DFT results

Crystal, System, Theory, Remark, ΔBE(As 3d5/2) vs. gas-phase AsH3 (reference As bonded to 3 H) [eV]
"bare, unpassivated (110) GaAs", "As atom (bonded to 3 H, and to Ga of the surface) of intact adsorbed AsH3, surface concentration Γ = 0.74 nm⁻²", PBEsol ΔSCF on r2SCAN+rVV10 geometries, not checked against measurements, -0.93